First-principles data

Crystal	Space group	System	Method	Remark	Result	experimental value
gray As	R-3m	sheet, 1 layer	evGW0@r2SCAN	-	computed band gap 3.18 eV	bulk As (amorphous): band gap = 1.18 eV (300 K)
Al₂CdTe₄	P-42m	Mg substituting for Al (Mg_Al), 1 in 8	rev-vdW-DF2	doubtful: it includes the strain energy of another functional's geometry	substitution energy -0.03 eV	-
Mg2CuAs2O8	P-1	neutral F interstitial, 26-atom cell	r²SCAN	-	largest shift of a host atom 0.578 Å	-
Co₂Y₂Mg₃	Cmmm	neutral Y monovacancy (V_Y), 35-atom cell	r²SCAN	-	density of states within about 0.4 eV of the Fermi level 0.652 states/eV per atom; spin polarisation near the Fermi level -20.79 %; net spin moment of the cell 8.444 μB; largest spin moment on one atom 1.630 μB	-
HfTiCrN₃	P3m1	neutral Cr monovacancy (V_Cr), 24-atom cell	MN15-L	not the ground state; doubtful	density of states within about 0.4 eV of the Fermi level 0.304 states/eV per atom; spin polarisation near the Fermi level 2.53 %; net spin moment of the cell 5.693 μB; largest spin moment on one atom 2.858 μB	-
Pb₂CGe	R3m	-	GGA-PBEsol	-	volume 24.7 Å³ per atom	-
Y₂SrTe₄	P2/m	neutral Sr monovacancy (V_Sr), 28-atom cell	r²SCAN	-	mean outward shift of the defect site's first shell of neighbours -0.003 Å; largest shift of a host atom 0.142 Å	-
Sn₃In₇	P6₃mc	Ga substituting for In (Ga_In) (6-fold site), 1 in 28	r²SCAN	-	density of states within about 0.4 eV of the Fermi level 0.471 states/eV per atom	-
Ni₂Pt₂Fe	R3m	(11-20)-oriented surface, 5.3 Å film	optB88-vdW	-	density of states within about 0.2 eV of the Fermi level 1.452 states/eV per atom; spin polarisation near the Fermi level -73.20 %; largest spin moment on one atom 3.119 μB	-
Ta₂ZrC₃	C2/c	neutral antisite Ta on the Zr sublattice (Ta_Zr), 36-atom cell, from the pure elements	r²SCAN	-	formation energy 0.80 eV	-
Hf2TiC3	P-3m1	Si substituting for C (site 3 of 4), 1 in 24	GGA-PBEsol	-	density of states within about 0.4 eV of the Fermi level 0.178 states/eV per atom	-
Fe₃Sr₄LiO₁₂	Im-3m	neutral O monovacancy (V_O) (next to 2 Fe), 40-atom cell	PBEsol+DMFT	-	largest lasting moment of a d shell in the paramagnet 3.286 μB; largest instantaneous moment of a d shell 3.497 μB	-